Calculated properties

(HF)3(NF3) (space group P1, #1) by r2SCAN+D4 → heat of formation -1.20 eV per atom
Pd3HgTl2 (space group P6/mmm) by r²SCAN → electron-phonon resistivity at 300 K 15.8 μΩ cm